Computed values

formula & case & functional & remark & result \\
\hline
AlN(10$\bar{1}$0) with NH$_2$ and H coadsorbed one per site on all first-layer Al and N atoms respectively & band of the antisymmetric Al-N stretch of NH bonded to three Al (mixed with the skeletal bend at NH bonded to three Al; one mode per cell) at the reacting site after the step N-H* + HfCl4 → N-HfCl3* + HCl, 0.9 nm² surface cell & r2SCAN+rVV10 & not checked against measurements; noisy force constants; the product may have lower forms; less sure, as it couples to atoms that were held & IR intensity per cell from the dynamic dipole normal to the surface 0.1 km/mol \\
amorphous phase of InGaZnO$_4$ (3 K/ps quench) & O atom (bonded to 1 In and 2 Ga; 3.60 Å from the defect) at an O vacancy (charge 0; the missing O was bonded to 2 Ga and 1 Zn; nearest metals Ga at 1.4 Å, Zn at 1.4 Å, Ga at 2.1 Å, Zn at 3.5 Å and Zn at 3.6 Å) & HSE06 on r2SCAN geometries & such values missed their lab check; a learned potential made the glass & ¹⁷O quadrupole coupling constant (C_Q) 5.42 MHz \\